When an In atom (bonded to 5 O; 2.57 Å from the defect) at interstitial H (charge +1; as a hydroxyl; nearest metals Ga at 2.4 Å, In at 2.6 Å, Zn at 3.2 Å, Zn at 3.4 Å and Ga at 3.8 Å) in a-InGaZnO4 at a low density of 5.24 g/cm³ is calculated with DFT (r2SCAN) (remark: not checked against measurements; a learned potential made the glass; the structure isn't a minimum in HSE06; without the cell's charged background, about 0.2 eV higher per unit of positive charge; with the core hole its sign may differ), the initial-state contribution to the In 1s binding energy shift from the average over In atoms in the defect-free film is 0.28 eV and the initial-state contribution to the In 1s binding energy shift, referenced to the same atom with no defect present is 0.30 eV.
We ran DFT (r2SCAN) on an In atom (bonded to 4 O; to 5 O without the defect; 2.72 Å from the defect) at interstitial H (charge -1; as H on metal; nearest metals In at 1.9 Å, In at 1.9 Å, In at 2.7 Å, In at 2.7 Å and In at 3.4 Å) in amorphous form of In2O3 (remark: not checked against measurements; a learned potential made the glass; usually not the lowest form at this charge; includes a lasting rearrangement of the glass; without the cell's charged background, about 0.2 eV higher per unit of positive charge; with the core hole its sign may differ) and found that its initial-state contribution to the In 1s binding energy shift from the average over In atoms in the defect-free film is 0.30 eV and its initial-state contribution to the In 1s binding energy shift, referenced to the same atom with no defect present is 0.20 eV.